InTe, free-standing 2D crystal, bilayer, parallel stacking, Te over Te; PBE+D3(BJ); electron affinity: 3.96 eV
InGaTe₂, free-standing 2D crystal, bilayer, one layer rotated by 180°, Te directly above Te; SCAN (remark: doubtful); electron affinity: 4.17 eV
SnBiSbTe₄, free-standing 2D crystal, 180°-twisted bilayer with Te directly above non-interfacial Te; PW91; electron affinity: 4.08 eV
Sb₂SeTe₂, free-standing 2D crystal, 2L, parallel, top-layer Se over bottom-layer Te; PBE+D3(BJ) (remark: doubtful); electron affinity: 4.03 eV
Bi₂Se₃, free-standing 2D crystal, bilayer, parallel stacking, Se above subsurface Se; PBE+D3(BJ); electron affinity: 5.06 eV
MoSSe, free-standing 2D crystal, bilayer, parallel stacking, S above a hollow site; vdW-DF-C09 (remark: doubtful); electron affinity: 3.78 eV
CdCl₂, free-standing 2D crystal, bilayer, one layer rotated by 180°, Cl directly above Cl; PBE+D3(BJ); electron affinity: 4.14 eV
MoS₂, free-standing 2D crystal; HSE06 hybrid DFT; electron affinity: 3.96 eV
ZrSSe, free-standing 2D crystal; DFT-LDA (remark: doubtful); electron affinity: 5.45 eV
PbBr₂, free-standing 2D crystal, bilayer, parallel stacking, Br above subsurface Br; optB88-vdW; electron affinity: 4.47 eV
GaS, free-standing 2D crystal; HSE03; electron affinity: 3.59 eV
HgGeSe₂, free-standing 2D crystal; DFT-LDA (remark: doubtful); electron affinity: 5.52 eV
ZrAsBr, free-standing 2D crystal, 2L, parallel, top-layer As over bottom-layer Br; r2SCAN meta-GGA (remark: doubtful); electron affinity: 3.51 eV
PbSe, free-standing 2D crystal; HSE06@PBE (remark: doubtful); electron affinity: 4.15 eV
HfSe2, sheet, two layers, parallel, Se over Se; PBE0@PBE; electron affinity: 4.42 eV
GaSe, free-standing 2D crystal, double layer, 180° relative rotation, Se facing a hollow of the other layer; PBEsol+D3(BJ); electron affinity: 3.70 eV
Bi₂S₃, free-standing 2D crystal, bilayer, parallel stacking, S above subsurface S; DFT-LDA; electron affinity: 5.65 eV
MoSeTe, free-standing 2D crystal, double layer, interlayer rotation 180°, Te at the Mo top site; revPBE (remark: doubtful); electron affinity: 4.69 eV
SnS₂, free-standing 2D crystal, double layer, interlayer rotation 180°, S at the Sn top site; MS2; electron affinity: 5.17 eV
MoSe₂, free-standing 2D crystal, double layer, 180° relative rotation, Se facing a hollow of the other layer; PBE+D3(BJ); electron affinity: 3.90 eV
WSSe, sheet, two layers, turned 180°, Se over S; r²SCAN+rVV10 (remark: doubtful); electron affinity: 4.75 eV
Ga₂SeS, free-standing 2D crystal, 2L, parallel, top-layer S over bottom-layer Se; PBE+D3+SOC (remark: doubtful); electron affinity: 3.68 eV
MoTe₂, free-standing 2D crystal, double layer, 180° relative rotation, Te facing a hollow of the other layer; r²SCAN+rVV10; electron affinity: 3.87 eV
VTe₂, free-standing 2D crystal; rev-vdW-DF2; electron affinity: 5.13 eV
SbNbC2, sheet; PBE+D3(BJ) (remark: doubtful); electron affinity: 5.03 eV
BiInSeTe₂, free-standing 2D crystal, double layer, interlayer rotation 180°, Te at the Se top site; PBEsol+D3 (remark: doubtful); electron affinity: 5.15 eV
PtS₂, free-standing 2D crystal; PBE+D3(BJ); electron affinity: 4.52 eV
SiSSe, sheet, two layers, turned 180°, Se over Si; PBE+D3(BJ) (remark: doubtful); electron affinity: 5.51 eV
Bi₂SeTe₂, free-standing 2D crystal, double layer, interlayer rotation 180°, Te at the Se top site; HSE06@PBE (remark: doubtful); electron affinity: 5.01 eV
WSTe, free-standing 2D crystal, 2L, parallel, top-layer S over bottom-layer W; DFT-LDA (remark: doubtful); electron affinity: 3.27 eV
BiSbSeTe₂, free-standing 2D crystal, 2L, parallel, top-layer Te over bottom-layer Bi; PBE+D3(BJ) (remark: doubtful); electron affinity: 5.03 eV
CaCl₂, free-standing 2D crystal, bilayer, one layer rotated by 180°, Cl directly above Cl; optB88-vdW; electron affinity: 2.67 eV